First-principles data

## substitutional chlorine impurity (Cl_O) in an amorphous oxide of In and Zn in the atomic ratio 2:1, O site originally coordinated by three In at 2.11, 2.14 and 2.16 Å and one Zn at 2.39 Å
r²SCAN results
remark: a learned potential made the glass; not checked against measurements; one site in one model
V_O filling energy per ½Cl2 (charge 0 vacant, +1 occupied, εF at the CBM, negative if energy is released): -2.65 eV
V_O filling energy per ½Cl2 (charge +2 vacant, +1 occupied, εF at the CBM, negative if energy is released): -0.43 eV

## substitutional nitrogen impurity (N_O) in amorphous InGaZnO4 prepared by melt quenching at 3 K/ps, mean across sites
HISS results
remark: a learned potential made the glass; not checked against measurements, and a related check on crystals missed
V_O filling energy per ½N2 (charge 0 vacant, -1 occupied, εF at the CBM, negative if energy is released): -0.53 eV
V_O filling energy per ½N2 (charge +2 vacant, -1 occupied, εF at the CBM, negative if energy is released): -1.47 eV

## single F-for-O substitution in an amorphous oxide with cation composition In:Ga:Zn = 1:1:4, on O site, pre-defect bond distances to Ga/Zn/Zn = 1.82/1.89/1.92 Å
HISS results
remark: a learned potential made the glass; not checked against measurements; one site in one model
V_O filling energy per ½F2 (charge 0 vacant, +1 occupied, εF at the CBM, negative if energy is released): -4.48 eV
V_O filling energy per ½F2 (charge +2 vacant, +1 occupied, εF at the CBM, negative if energy is released): -5.92 eV

## single Cl-for-O substitution in an amorphous oxide with cation composition In:Ga:Zn = 1:3:2, O site with d(O–Ga) = 1.89 Å and d(O–Zn) = 1.99, 1.99, 2.00 Å in the defect-free cell
DD-PBE0 results
remark: a learned potential made the glass; not checked against measurements; one site in one model; includes a lasting rearrangement of the glass
V_O filling energy per ½Cl2 (charge 0 vacant, +1 occupied, εF at the CBM, negative if energy is released): -1.42 eV
V_O filling energy per ½Cl2 (charge +2 vacant, +1 occupied, εF at the CBM, negative if energy is released): -1.96 eV

## substitutional chlorine impurity (Cl_O) in an amorphous oxide of In and Ga in the atomic ratio 1:5, at an O site with original bond lengths of 1.85 and 1.86 Å (Ga–O) and 2.18 Å (In–O)
r²SCAN results
remark: a learned potential made the glass; not checked against measurements; one site in one model
V_O filling energy per ½Cl2 (charge 0 vacant, +1 occupied, εF at the CBM, negative if energy is released): -1.80 eV
V_O filling energy per ½Cl2 (charge +2 vacant, +1 occupied, εF at the CBM, negative if energy is released): -3.02 eV

## Cl on O's site in amorphous In-Ga-Zn oxide (In:Ga:Zn = 2:1:1), at an O site originally bonded to In at 2.02 Å, In at 2.06 Å, In at 2.12 Å
HISS results
remark: a learned potential made the glass; not checked against measurements; one site in one model
V_O filling energy per ½Cl2 (charge 0 vacant, +1 occupied, εF at the CBM, negative if energy is released): -0.74 eV
V_O filling energy per ½Cl2 (charge +2 vacant, +1 occupied, εF at the CBM, negative if energy is released): -1.80 eV

## single N-for-O substitution in an amorphous oxide with cation composition In:Ga:Zn = 3:1:1, mean across sites
HSE06 (relaxed in HSE06) results
remark: a learned potential made the glass; not checked against measurements, and a related check on crystals missed
V_O filling energy per ½N2 (charge 0 vacant, -1 occupied, εF at the CBM, negative if energy is released): 0.78 eV

## single N-for-O substitution in an amorphous oxide with cation composition In:Ga:Zn = 5:1:6, where the removed O had bonds to Zn (1.99 and 2.12 Å) and In (2.05 and 2.31 Å)
r²SCAN results
remark: a learned potential made the glass; not checked against measurements, and a related check on crystals missed; one site in one model; in a larger cell the conduction band may take its electrons
V_O filling energy per ½N2 (charge 0 vacant, -1 occupied, εF at the CBM, negative if energy is released): 1.35 eV
V_O filling energy per ½N2 (charge +2 vacant, -1 occupied, εF at the CBM, negative if energy is released): 1.46 eV

## single N-for-O substitution in an amorphous oxide with cation composition In:Ga:Zn = 4:2:3, O site with d(O–Zn) = 1.94 Å and d(O–In) = 2.12, 2.24, 2.28 Å in the defect-free cell
DD-PBE0 results
remark: a learned potential made the glass; not checked against measurements, and a related check on crystals missed; one site in one model
V_O filling energy per ½N2 (charge 0 vacant, -1 occupied, εF at the CBM, negative if energy is released): 0.06 eV
V_O filling energy per ½N2 (charge +2 vacant, -1 occupied, εF at the CBM, negative if energy is released): -0.70 eV

## single Cl-for-O substitution in an amorphous oxide with cation composition In:Ga:Zn = 2:3:1, on O site, pre-defect bond distances to Ga/In/In = 1.83/2.01/2.33 Å
HSE results
remark: a learned potential made the glass; not checked against measurements; one site in one model
V_O filling energy per ½Cl2 (charge 0 vacant, +1 occupied, εF at the CBM, negative if energy is released): -0.24 eV
V_O filling energy per ½Cl2 (charge +2 vacant, +1 occupied, εF at the CBM, negative if energy is released): -2.14 eV

## single N-for-O substitution in an amorphous oxide with cation composition In:Ga:Zn = 1:1:2, former O site (originally 2 × Zn at 1.94/2.00 Å, 1 × In at 2.12 Å, 1 × Ga at 2.14 Å)
r²SCAN results
remark: a learned potential made the glass; not checked against measurements, and a related check on crystals missed; one site in one model
V_O filling energy per ½N2 (charge 0 vacant, -1 occupied, εF at the CBM, negative if energy is released): 0.08 eV
V_O filling energy per ½N2 (charge +2 vacant, -1 occupied, εF at the CBM, negative if energy is released): -0.58 eV

## substitutional fluorine impurity (F_O) in an amorphous oxide of In and Zn in the atomic ratio 1:2, at an O site with original Zn–O bond lengths of 1.86, 1.90 and 1.90 Å
HISS results
remark: a learned potential made the glass; not checked against measurements; one site in one model
V_O filling energy per ½F2 (charge 0 vacant, +1 occupied, εF at the CBM, negative if energy is released): -4.35 eV
V_O filling energy per ½F2 (charge +2 vacant, +1 occupied, εF at the CBM, negative if energy is released): -5.41 eV

## N on O's site in amorphous In-Ga-Zn oxide (In:Ga:Zn = 4:1:1), at an O site originally bonded to In at 2.08 Å, In at 2.12 Å, In at 2.13 Å
HSE results
remark: a learned potential made the glass; not checked against measurements, and a related check on crystals missed; one site in one model
V_O filling energy per ½N2 (charge 0 vacant, -1 occupied, εF at the CBM, negative if energy is released): 1.79 eV
V_O filling energy per ½N2 (charge +2 vacant, -1 occupied, εF at the CBM, negative if energy is released): 2.21 eV

## substitutional fluorine impurity (F_O) in an amorphous oxide of In and Ga in the atomic ratio 3:1, 4-fold O site, pre-defect distances 1.89/1.98 Å to Ga and 2.15/2.45 Å to In
DD-PBE0 results
remark: a learned potential made the glass; not checked against measurements; one site in one model
V_O filling energy per ½F2 (charge 0 vacant, +1 occupied, εF at the CBM, negative if energy is released): -4.71 eV
V_O filling energy per ½F2 (charge +2 vacant, +1 occupied, εF at the CBM, negative if energy is released): -3.71 eV

## Cl on O's site in amorphous In-Ga oxide (In:Ga = 1:2), at an O site originally bonded to Ga at 1.86 Å, Ga at 1.87 Å, Ga at 2.06 Å
HSE06 (relaxed in HSE06) results
remark: a learned potential made the glass; not checked against measurements; one site in one model; includes a lasting rearrangement of the glass
V_O filling energy per ½Cl2 (charge 0 vacant, +1 occupied, εF at the CBM, negative if energy is released): -2.29 eV
V_O filling energy per ½Cl2 (charge +2 vacant, +1 occupied, εF at the CBM, negative if energy is released): -2.03 eV

## single F-for-O substitution in an amorphous oxide with cation composition In:Ga:Zn = 1:3:6, O site with d(O–Ga) = 1.83 Å and d(O–Zn) = 1.94, 1.94, 2.40 Å in the defect-free cell
HSE06 (relaxed in HSE06) results
remark: a learned potential made the glass; not checked against measurements; one site in one model
V_O filling energy per ½F2 (charge 0 vacant, +1 occupied, εF at the CBM, negative if energy is released): -3.92 eV
V_O filling energy per ½F2 (charge +2 vacant, +1 occupied, εF at the CBM, negative if energy is released): -4.51 eV

## Cl on O's site in amorphous In-Ga-Zn oxide (In:Ga:Zn = 5:1:3), at an O site originally bonded to Ga at 1.88 Å, In at 2.16 Å, In at 2.18 Å, In at 2.23 Å
HISS results
remark: a learned potential made the glass; not checked against measurements; one site in one model
V_O filling energy per ½Cl2 (charge 0 vacant, +1 occupied, εF at the CBM, negative if energy is released): -0.63 eV
V_O filling energy per ½Cl2 (charge +2 vacant, +1 occupied, εF at the CBM, negative if energy is released): -0.39 eV

## substitutional fluorine impurity (F_O) in an amorphous oxide of Ga and Zn in the atomic ratio 2:1, at an O site with original bond lengths of 1.83 and 1.94 Å (Ga–O) and 2.09 Å (Zn–O)
HSE06 (relaxed in HSE06) results
remark: a learned potential made the glass; not checked against measurements; one site in one model
V_O filling energy per ½F2 (charge 0 vacant, +1 occupied, εF at the CBM, negative if energy is released): -3.94 eV
V_O filling energy per ½F2 (charge +2 vacant, +1 occupied, εF at the CBM, negative if energy is released): -5.37 eV

## single N-for-O substitution in an amorphous oxide with cation composition In:Ga:Zn = 3:2:1, O site with d(O–Ga) = 2.00 Å and d(O–In) = 2.15, 2.17, 2.23 Å in the defect-free cell
HISS results
remark: a learned potential made the glass; not checked against measurements, and a related check on crystals missed; one site in one model
V_O filling energy per ½N2 (charge 0 vacant, -1 occupied, εF at the CBM, negative if energy is released): -0.05 eV
V_O filling energy per ½N2 (charge +2 vacant, -1 occupied, εF at the CBM, negative if energy is released): 0.01 eV

## substitutional fluorine impurity (F_O) in an amorphous oxide of In and Ga in the atomic ratio 1:1, O site, pre-defect nearest-neighbor distances 1.89 Å (Ga), 1.92 Å (Ga), 2.16 Å (In), 2.20 Å (Ga)
HSE results
remark: a learned potential made the glass; not checked against measurements; one site in one model
V_O filling energy per ½F2 (charge 0 vacant, +1 occupied, εF at the CBM, negative if energy is released): -4.21 eV
V_O filling energy per ½F2 (charge +2 vacant, +1 occupied, εF at the CBM, negative if energy is released): -3.99 eV

## substitutional fluorine impurity (F_O) in an amorphous oxide of Ga and Zn in the atomic ratio 1:1, at an O site with original bond lengths of 1.83 and 1.88 Å (Ga–O) and 1.99 Å (Zn–O)
HISS results
remark: a learned potential made the glass; not checked against measurements; one site in one model
V_O filling energy per ½F2 (charge 0 vacant, +1 occupied, εF at the CBM, negative if energy is released): -3.99 eV
V_O filling energy per ½F2 (charge +2 vacant, +1 occupied, εF at the CBM, negative if energy is released): -5.95 eV